DFT results

At the DD-PBE0 on HSE06 geometries level, a W dopant on an Al site in wurtzite AlN (charge -1, spin 2, about Cs symmetry, nucleus: N with 3 Al at 1.83 to 1.86 Å and 1 W at 2.16 Å, 2.16 Å from the atom with the most spin, mean of 2 alike) (remark: sensitive to the k-mesh) shows an isotropic ¹⁴N hyperfine coupling a of 2.99 MHz, an axial ¹⁴N hyperfine coupling b (A∥ = a + 2b) of -0.44 MHz and a net spin on the atom (in its Voronoi cell) of 0.156 electrons. At the r2SCAN on HSE06 geometries level, a Be dopant on a Ga site adjacent to a missing Ga atom in wurtzite GaN [P6₃mc, hexagonal] (charge -2, spin 1, about C1 symmetry, nucleus: N with 3 Ga at 1.92 to 1.93 Å, 3.63 Å from the atom with the most spin) (remark: in a test radical the isotropic part was over 25% off the all-electron value) shows an isotropic ¹⁴N hyperfine coupling a of 29.4 MHz and an axial ¹⁴N hyperfine coupling b (A∥ = a + 2b) of 18.0 MHz. At the HSE06 hybrid DFT level, a Si dopant on a B site adjacent to a missing B atom in h-BN (at the measured lattice, charge -3, spin 1/2, about C1 symmetry, nucleus: N with 3 B at 1.44 to 1.47 Å, 3.27 Å from the atom with the most spin) shows an isotropic ¹⁴N hyperfine coupling a of 6.12 MHz, an axial ¹⁴N hyperfine coupling b (A∥ = a + 2b) of 1.29 MHz, a quadrupole coupling eQVzz/h of ¹⁴N of -0.18 MHz, a field-gradient asymmetry η of 0.06, a net spin on the atom (in its Voronoi cell) of 0.032 electrons and a net s spin on the atom (in its PAW sphere) of 0.002 electrons.